[RPBE] Ru diffusion along the Rh(111)/β-Si3N4(0001) coincidence interface, lattices matched 25:3 by surface cells, in-plane rotation 30°, Si3N4 lattice strained to fit by 2% and 2% (remark: the same calculation in r2SCAN missed its lab check; an idealized interface): relative energy of substitutional Ru, referenced to the most stable Ru state there = 0.00 eV, E(Ru_Rh + V_Rh pair) − E(most stable Ru state there) = 0.71 eV, E(Ru interstitial or interstitialcy) − E(most stable Ru state there) = 1.42 eV